Computed values

We ran HSE06 on r2SCAN geometries on an O atom (bonded to 1 In, 2 Ga and 1 Zn; 3.78 Å from the defect) at an O vacancy holding two H (charge 0; as two H on metals; the missing O was bonded to 2 In and 1 Zn; nearest metals In at 2.0 Å, Zn at 2.3 Å, In at 2.4 Å, Ga at 2.8 Å and Ga at 3.4 Å) in a-InGaZnO (In:Ga:Zn = 3:2:1) (remark: such values missed their lab check; a learned potential made the glass) and found that its oxygen-17 quadrupolar coupling C_Q is 3.57 MHz.